{"compound": "amorphous HfO2 film surface with an areal OH density of 6.7/nm²", "system": "reaction C6H6N* + H* → aniline at a full inhibitor layer of aniline (bound by aniline + OH* → C6H6N* + H2O; 4.2 per nm²), A = 1.19 nm² per cell", "method": "transition-state theory on r²SCAN+rVV10", "remark": "this method missed its lab check on layers' densities and losses; a higher saddle may lie on the way; an unconfirmed saddle; one patch of a glass that a learned potential made; with estimated vibrations", "Arrhenius activation energy of the forward reaction (250 °C) [eV]": 0.72, "log10 of the prefactor of the forward reaction in s⁻¹ (250 °C)": 13.5, "log10 of the rate constant of the forward reaction in s⁻¹ (250 °C)": 6.5, "log10 of the reverse rate constant in s⁻¹ (250 °C)": 2.8}
{"compound": "amorphous Al2O3 film surface with an areal OH density of 7.2/nm²", "system": "reaction C5HF6O2* + H* → Hhfac at a full inhibitor layer of hexafluoroacetylacetone (enol) (bound by Hhfac + OH* → C5HO2F6* + H2O; 2.7 per nm²), A = 1.11 nm² per cell", "method": "transition-state theory on r²SCAN+rVV10", "remark": "this method missed its lab check on layers' densities and losses; one patch of a glass that a learned potential made; the slab has a lower form", "Arrhenius activation energy of the forward reaction (250 °C) [eV]": 1.10, "log10 of the prefactor of the forward reaction in s⁻¹ (250 °C)": 13.4, "log10 of the rate constant of the forward reaction in s⁻¹ (250 °C)": 2.8, "log10 of the reverse rate constant in s⁻¹ (250 °C)": 12.6, "Arrhenius activation energy of desorption of the gaseous product (250 °C) [eV]": 0.85, "log10 of the prefactor of desorption of the gaseous product in s⁻¹ (250 °C)": 18.1}